formula & symmetry & case & theory & remark & mean electron effective mass [electron masses] \\
\hline
CBrAs & R3m, no. 160 & - & rVV10 & - & 0.96 \\
magnesium bismuth telluride MgBi2Te4 & R-3m, no. 166 & - & r2SCAN+rVV10 & doubtful & 0.16 \\
magnesium cadmium zinc selenide MgCdZnSe3 & P6_3mc, no. 186 & pressure: 6 GPa & PBEsol & - & 0.12 \\
SrPbH2O2ClBr & P3m1, no. 156 & uniaxial [11-20] strain of +1.6%, laterally clamped & HSE06 & - & 0.51 \\
mercury gallium aluminum chloride Hg2GaAlCl4 & Cm, no. 8 & - & r2SCAN & - & 0.60 \\
magnesium zinc sulfide MgZn5S6 & C222, no. 21 & uniaxial strain ∥ [001]: -2% & AM05 & - & 0.18 \\
xenon(IV) fluoride & I4/m, no. 87 & - & mBJ & doubtful & 3.90 \\
CsKLaBiS4 & P2/m & on the lattice of CsKLaBiSe4 & r2SCAN & doubtful & 0.40 \\
C8H10N2 & P21/c & - & r2SCAN & - & 1.55 \\
Mg2SeS & P-4m2, no. 115 & uniaxial [100] strain of -3%, laterally clamped & mBEEF & - & 0.32 \\
RbTaP2O8 & C2/m & +1% uniaxial strain along [001] & PBEsol & doubtful & 1.20 \\
LiTaS3 & Pnma & +2% biaxial strain in the (010) plane & r2SCAN & - & 0.84 \\